{"compound": "Ni₄Pd₃Pt (1 0 0)", "space_group": "I4/mmm", "system": "5.7 Å thick film", "method": "r2SCAN", "workfunction [eV]": 4.7}
{"compound": "AuNi₂PtSc₄ (11-20)", "space_group": "R-3m", "system": "6.8 Å thick film", "method": "r2SCAN", "workfunction [eV]": 3.6}
{"compound": "TaV4Ga3", "space_group": "Immm", "system": "(100) surface, 8.5 Å film", "method": "HSE06", "workfunction [eV]": 4.0}
{"compound": "MnAsS₄", "space_group": "C2/m", "system": "freestanding sheet, 1-layer slab", "method": "HSEsol", "workfunction [eV]": 5.7}